formula, symmetry, theory, plasma frequency [eV], RMS Fermi velocity [×10⁵ m/s], product of resistivity and mean free path [×10⁻¹⁶ Ω m²], current spin polarisation P [%]
cubic CoVAs, F-43m, r2SCAN meta-GGA, 2.34, 1.95, 18.7, 100